When vanadium on the Si site complexed with the C vacancy in 4H-silicon carbide (4H polytype, charge 0, spin 1/2, on the hexagonal site of C and the hexagonal site of Si, about Cs symmetry, nucleus: Si with 4 C at 1.87 to 1.90 Å, 3.13 Å from the atom with the most spin, mean of 4 alike) is calculated with hybrid DFT (HSE06) (remark: the isotropic part lacks core polarization), the principal ²⁹Si hyperfine value (smallest in size) is -19.5 MHz, the principal ²⁹Si hyperfine value (middle in size) is -19.8 MHz and the principal ²⁹Si hyperfine value (largest in size) is -22.6 MHz.
When C on the N site complexed with P on the Si site (C_N–P_Si) in sinoite (disilicon dinitride oxide) (charge +1, spin 1/2, about C1 symmetry, nucleus: Si with 1 O at 1.69 Å and 3 N at 1.71 Å, 4.29 Å from the atom with the most spin) is calculated with hybrid DFT (HSE06) (remark: the isotropic part lacks core polarization), the principal ²⁹Si hyperfine value (smallest in size) is -3.23 MHz, the principal ²⁹Si hyperfine value (middle in size) is -3.32 MHz and the principal ²⁹Si hyperfine value (largest in size) is -5.53 MHz.
We ran hybrid DFT (HSE06) on a Cl interstitial defect (Cl_i) in c-silicon (charge 0, spin 1/2, about C2 symmetry, nucleus: Si with 4 Si at 2.36 Å, 5.04 Å from the atom with the most spin, mean of 2 alike) (remark: the cell is far too small for this state; sensitive to the k-mesh; rough, as it's sensitive to the k-mesh; the isotropic part lacks core polarization) and found that its principal ²⁹Si hyperfine value (smallest in size) is -13.8 MHz, its principal ²⁹Si hyperfine value (middle in size) is -13.9 MHz and its principal ²⁹Si hyperfine value (largest in size) is -14.5 MHz.